At the HISS level, a (10-10)-oriented AgCuF<sub>6</sub> surface (R-3, no. 148) (4.5-Å-thick slab) shows a valence band maximum below the vacuum level of 11.14 eV.

According to DFT (PBEsol), the (001) surface of Zr3Sn (Cmcm) (5.1 Å film) has a surface energy γ of 1.58 J m⁻².

According to DFT (r2SCAN), Mo substituting for Nb in Nb8Fe2PdSb4 (C2) (1 in 16) (remark: doubtful: the cells may differ in a second way, such as a distortion that only some of them made, so their differences needn't come from the stated change) has an average nearest-neighbor distance at the 2-coordinate dopant site of 2.588 Å.

According to hybrid DFT (HSE06), a (110)-oriented PtAu<sub>3</sub> surface (Pmmm, no. 47) (4.6-Å-thick slab) (remark: doubtful: it includes the strain energy of another functional's geometry) has a surface energy γ of 1.05 J m⁻².